Simulation summary

Crystal & Space group & System & Method & Result \\
\hline
Cs₃IrO₅ & P4/mbm, tetragonal & - & r²SCAN & volume per atom 23.2 Å^3/atom \\
BeV₂O₆ & I4/mmm, tetragonal & - & r²SCAN+U & ΔHf -2.45 eV per atom \\
LiRuO₃ & R32, rhombohedral & - & r²SCAN & calculated Eg (direct) 0.89 eV \\
AgRuF₇ & C2/c, monoclinic & - & r²SCAN & maximum local magnetic moment 1.55 μB; net magnetization 0.00 T; energy change from FM to the most stable non-FM ordering -13 meV per magnetic atom \\
Li₂LuBe₂As₃ & R3̄m, rhombohedral & - & r²SCAN+rVV10 & bulk modulus 73 GPa \\
LuBiF₆ & Pmc2₁, orthorhombic & - & r²SCAN & ΔHf -3.49 eV per atom \\
Sn₃ICl₅ & Amm2, orthorhombic & - & optB86b-vdW & total magnetic moment per atom 0.00 Bohr magnetons per atom \\
CoFe₃O₆ & C2, monoclinic & - & r²SCAN+U & maximum local magnetic moment 3.89 μB; net magnetization 0.65 T; energy change from FM to the most stable non-FM ordering -249.4 meV per magnetic atom \\
Rb₂Gd₂Ti₃O₁₀ & I4/mmm, tetragonal & - & GGA-PBE & volume per atom 13.7 Å^3/atom \\
Ba₂NiSb₂ & Ibam, orthorhombic & - & r²SCAN+rVV10 & volume per atom 33.5 Å^3/atom \\
Rb₂LiVO₄ & Cmc2₁, orthorhombic & - & HSE & calculated Eg (direct) 5.68 eV \\
AgHgGaSe3 & C2221 & - & r²SCAN & total magnetic moment per atom 0.00 Bohr magnetons per atom \\
Ra₂WMoO₆ & I4/mmm, tetragonal & - & r²SCAN+U & density 9.64 g/cm^3; decomposition energy (negative if stable) 12 meV/atom \\
Mo₂Mn₃Si & P6₃/mmc, hexagonal & double counting: fixed, kelvin: 600 & PBEsol+DMFT at 600 K with a fixed double counting, paramagnetic & DMFT gap in the paramagnetic phase 0.0 eV; DMFT mass enhancement 2.3; coefficient of the T-linear electronic heat capacity per formula unit in DMFT 71.7 mJ/(mol K²); DMFT long-time local moment along one axis in the paramagnetic state, maximum over sites 1.3 μB; largest single-axis instantaneous local moment from dynamical mean-field theory 2.31 μB \\
Eu₃(PO₄)₂ & R3̄m, rhombohedral & - & GGA-PBE & calculated band gap 0.00 eV \\
CsGeBr₂Cl & Cm, monoclinic & - & r²SCAN+rVV10 & ΔHf -1.36 eV per atom \\